Compound  Space group  Theory  Result
CuLaCaSeS2  Cmcm  r2SCAN meta-GGA  size of the La NMR quadrupolar coupling CQ 34.4 MHz; max. NQR freq. (La) 7.35 MHz; Vzz(Cu) 1.67 ×10²¹ V/m²; quadrupole asymmetry parameter for copper 0.94; size of the Cu NMR quadrupolar coupling CQ 8.88 MHz; max. NQR freq. (Cu) 5.06 MHz
TiK2SeS2  Cmcm  r2SCAN+rVV10  size of the Ti NMR quadrupolar coupling CQ 13.0 MHz; max. NQR freq. (Ti) 2.63 MHz; Vzz(Se) 1.21 ×10²¹ V/m²; quadrupole asymmetry parameter for selenium 0.91; Vzz(S) -1.91 ×10²¹ V/m²; quadrupole asymmetry parameter for sulfur 0.81
ScZrNi  Pnma  r2SCAN meta-GGA  size of the Zr NMR quadrupolar coupling CQ 20.8 MHz; max. NQR freq. (Zr) 6.08 MHz; Vzz(Ni) 4.48 ×10²¹ V/m²; quadrupole asymmetry parameter for nickel 0.21; size of the Ni NMR quadrupolar coupling CQ 17.5 MHz; max. NQR freq. (Ni) 8.84 MHz
ScLi2SbO  P4/mmm  r2SCAN meta-GGA  size of the Sc NMR quadrupolar coupling CQ 39.5 MHz; max. NQR freq. (Sc) 8.46 MHz; Vzz(Sb) -7.84 ×10²¹ V/m²; quadrupole asymmetry parameter for antimony 0.00; size of the Sb NMR quadrupolar coupling CQ 103 MHz; max. NQR freq. (Sb) 30.9 MHz